Computed values

1. trigonal TiIrSi (space group P31m), tungsten substitutional on titanium (W_Ti), substituted fraction x = 1/9: r²SCAN+rVV10 density of electronic states g(E) within roughly 0.4 eV on either side of the Fermi level 0.568 states/eV per atom
2. rhombohedral In3GaAl2N6 (space group R3), neutral vacancy on the indium sublattice (V_In), 24-atom host supercell: mTASK M_tot per cell 3 μ_B, highest spin moment of any atom 0.638 μ_B
3. orthorhombic La4PtNi3 (space group Pmm2): SOGGA volume per atom 22 Å^3/atom
4. MoSnS4 (space group Pmmn): PBEsol density of electronic states g(E) within roughly 0.4 eV on either side of the Fermi level 0.433 states/eV per atom
5. rhombohedral Pd4In3Al (space group R3), neutral vacancy on the aluminum sublattice (V_Al), 32-atom simulation cell, with respect to the elemental phases: PBEsol (remark: doubtful) formation enthalpy 2.8 eV
6. monoclinic Ti3MnO8 (space group Cm): HSE06 volume per atom 11 Å^3/atom
7. tetragonal CaRuAsF (space group P4/nmm): PET-MAD-S 1.6 (machine-learned potential) E_f -2.1 eV atom⁻¹
8. (0001) hexagonal Sc3Zr surface (space group P6_3/mmc), t_film = 7.6 Å: PBEsol WF 3.8 eV
9. monoclinic Li2MgRuO4 (space group P2/m), neutral magnesium antisite on the lithium site (Mg_Li) (site 1 of 2), 32-atom host supercell: CAM-B3LYP (remark: doubtful) computed largest eigenvalue gap in the neighborhood of the Fermi level 4.117 eV
10. trigonal HfTa3C2As2 (space group P3m1): HISS density of electronic states g(E) within roughly 0.2 eV on either side of the Fermi level 0.202 states/eV per atom
11. (10-10) hexagonal MgZrAl surface (space group P-62m), t_film = 13.6 Å: r2SCAN surface energy 1.6 J m⁻²
12. Mg5Ni (space group P4/mmm), (110) surface, 8.8 Å film: r2SCAN density of electronic states g(E) within roughly 0.2 eV on either side of the Fermi level 0.526 states/eV per atom
13. (001) orthorhombic SrMg2Pt surface (space group Cmcm), t_film = 8.1 Å: r²SCAN+SOC (remark: doubtful: it includes the strain energy of another functional's geometry) surface energy 0.8 J m⁻²
14. Pd2AuZn6 (space group P-62m), neutral Pd vacancy, 27-atom cell, from the pure elements: HSE06 (remark: doubtful: it includes the strain energy of another functional's geometry) formation enthalpy 1.9 eV
15. (010) monoclinic NbMoAl6 surface (space group C2/m), t_film = 5.8 Å: r2SCAN mean nearest-neighbour distance 2.640 angstrom, distance between the top and bottom atomic planes of the slab 3.912 angstrom, smallest interatomic separation 2.552 angstrom
16. Hf2TiCrN4 (space group I-4m2), neutral Cr vacancy, 32-atom cell: N12 (remark: doubtful) density of electronic states g(E) within roughly 0.4 eV on either side of the Fermi level 0.368 states/eV per atom, spin polarization around the Fermi energy 10.88 %, M_tot per cell 2.999 μ_B, highest spin moment of any atom 2.478 μ_B
17. (100) monoclinic AgVF6 surface (space group C2/m), t_film = 11.8 Å: PBEsol mean nearest-neighbour distance 1.856 angstrom, distance between the top and bottom atomic planes of the slab 11.32 angstrom, smallest interatomic separation 1.740 angstrom
18. Pd2Pt2Ni4Si3Ge (space group Pm): r2SCAN volume per atom 13 Å^3/atom
19. Mn2Fe2Pd3 (space group Imm2): r2SCAN (remark: doubtful: it relaxed to a cell whose proportions differ from the given one's by over 8%) magnetization M 2.1 μB/atom
20. orthorhombic V3Mo (space group Cmcm): OFR2 density of electronic states g(E) within roughly 0.2 eV on either side of the Fermi level 1.357 states/eV per atom
21. trigonal GaAl3PAs3 (space group P3m1), neutral arsenic antisite on the gallium site (As_Ga), 32-atom host supercell: HSE06 computed largest eigenvalue gap in the neighborhood of the Fermi level 0.556 eV, computed electronic gap between occupied and empty levels 0.556 eV
22. monoclinic NaLiV2Se3S (space group C2/m): HSE06 ΔH_mix relative to NaLiV2S4 (P-3m1) and NaLiV2Se4 (P-3m1) 8.773 meV/atom
23. hexagonal Co3Pd (space group P6_3/mmc): WC computed E_g 0.0 eV
24. Zr3IrGa5 (space group P31m), Sn substituting for Ga (12-fold site), 1 in 15: r²SCAN+SOC density of electronic states g(E) within roughly 0.4 eV on either side of the Fermi level 0.457 states/eV per atom